Within MACE-MPA-0 (machine-learned potential), TiCuB [Cmcm] (-1.5% isotropic strain within the (001) plane) is found to have an E(ε) − E(0) of 4.924 meV per atom and an average in-plane normal stress (+ tensile, − compressive) of -4.975 GPa. Ba3Sr3P3ICl2 [Cm] ((001) plane strained biaxially by -3.6%, remaining dimensions unchanged) was studied in DFT (PBEsol), where its E(ε) − E(0) equals 22.60 meV per atom and its average in-plane normal stress (+ tensile, − compressive) equals -3.264 GPa. HgCd4SeTe4 [R3m] (+1.5% isotropic strain within the (0001) plane) was studied in DFT (PBEsol), where its E(ε) − E(0) equals 3.370 meV per atom and its average in-plane normal stress (+ tensile, − compressive) equals 1.080 GPa. GaAl3N4 [R3m] (+2% biaxial strain in the (0001) plane, other dimensions held) was studied in BEEF-vdW, where its E(ε) − E(0) equals 12.55 meV per atom and its average in-plane normal stress (+ tensile, − compressive) equals 8.913 GPa. GaBP2 [P-4m2] (+0.8% uniaxial strain along [100]) was studied in DFT-LDA, where its E(ε) − E(0) equals 0.622 meV per atom and its tension-positive uniaxial stress equals 1.662 GPa. Al4P3As [P-4m2] (uniaxially strained by +1.6% along [100]) was studied in revTPSS, where its E(ε) − E(0) equals 1.971 meV per atom and its tension-positive uniaxial stress equals 1.869 GPa. Within PBEsol+D3(BJ), Al3GaSb2Bi2 [Fmm2] (uniaxially strained by -3% along [010], zero transverse strain) is found to have an E(ε) − E(0) of 8.412 meV per atom and a tension-positive uniaxial stress of -3.028 GPa. Cu2GaBTe4 [I-4] (uniaxially strained by -0.5% along [100]) was studied in DFT (PBEsol), where its E(ε) − E(0) equals 0.113 meV per atom and its tension-positive uniaxial stress equals -0.303 GPa. CuNbO3 [C2/m] (+2% isotropic strain within the (001) plane) was studied in r2SCAN meta-GGA, where its E(ε) − E(0) equals 3.454 meV per atom and its average in-plane normal stress (+ tensile, − compressive) equals 1.992 GPa. Sc2PbSnO6 [R3] (+3% isotropic strain within the (0001) plane) was studied in r2SCAN meta-GGA, where its E(ε) − E(0) equals 22.01 meV per atom and its average in-plane normal stress (+ tensile, − compressive) equals 8.843 GPa. LiAlI4 [I-4] (-1.5% isotropic strain within the (100) plane) was studied in r2SCAN meta-GGA, where its E(ε) − E(0) equals 0.841 meV per atom and its average in-plane normal stress (+ tensile, − compressive) equals -0.224 GPa. Within DFT-LDA, MgZnO2 [P-6m2] (+2% isotropic strain within the (10-10) plane) is found to have an E(ε) − E(0) of 4.556 meV per atom and an average in-plane normal stress (+ tensile, − compressive) of 3.451 GPa. Within DFT (PBEsol), Hf2ZrS6 [Cm] (uniaxially strained by +2% along [100]) is found to have an E(ε) − E(0) of 2.521 meV per atom and a tension-positive uniaxial stress of 1.878 GPa. 2H-AlP (+2% isotropic strain within the (0001) plane) was studied in GFN1-xTB (tight binding), where its E(ε) − E(0) equals 7.760 meV per atom and its average in-plane normal stress (+ tensile, − compressive) equals 2.773 GPa. Au3VSe4 [P-43m] (-0.75% isotropic strain within the (110) plane) was studied in r2SCAN+rVV10, where its E(ε) − E(0) equals 0.503 meV per atom and its average in-plane normal stress (+ tensile, − compressive) equals -0.413 GPa. Within DFT-LDA, Mg3ZnO4 [Pmmm] (uniaxially strained by -2% along [010]) is found to have an E(ε) − E(0) of 3.316 meV per atom and a tension-positive uniaxial stress of -5.806 GPa. Within DFT (PBEsol), CdAs2 [I4122] (uniaxially strained by -0.75% along [110]) is found to have an E(ε) − E(0) of 0.268 meV per atom and a tension-positive uniaxial stress of -0.465 GPa. Within r2SCAN meta-GGA, wurtzite BeS ((11-20) plane strained biaxially by +1.5%, remaining dimensions unchanged) is found to have an E(ε) − E(0) of 4.673 meV per atom and an average in-plane normal stress (+ tensile, − compressive) of 3.487 GPa. Within vdW-DF-C09, NiAs-type MgSe (+1% isotropic strain within the (0001) plane) is found to have an E(ε) − E(0) of 1.799 meV per atom and an average in-plane normal stress (+ tensile, − compressive) of 1.368 GPa. Within SevenNet-l3i5+D3(BJ) (machine-learned potential), K4InI3Br2 [C2/m] (uniaxially strained by +3% along [010]) is found to have an E(ε) − E(0) of 3.349 meV per atom and a tension-positive uniaxial stress of 0.847 GPa. SrSnO3 [Imma] (strained +4.5% in shear between [001] and [100]) was studied in r2SCAN meta-GGA, where its E(ε) − E(0) equals 4.457 meV per atom and its τ equals 2.515 GPa. Within PET-MAD-S 1.6 (machine-learned potential), rhombohedral perovskite LaAlO3 (uniaxially strained by +1% along [11-20]) is found to have an E(ε) − E(0) of 1.005 meV per atom and a tension-positive uniaxial stress of 3.094 GPa. CaCdAsH [P63mc] (+1.5% uniaxial strain along [11-20]) was studied in DFT (PBEsol), where its E(ε) − E(0) equals 1.144 meV per atom and its tension-positive uniaxial stress equals 1.250 GPa. Within GAM, La2Zn2PSbO2 [P4mm] (uniaxially strained by +3% along [100], zero transverse strain) is found to have an E(ε) − E(0) of 5.938 meV per atom and a tension-positive uniaxial stress of 3.494 GPa.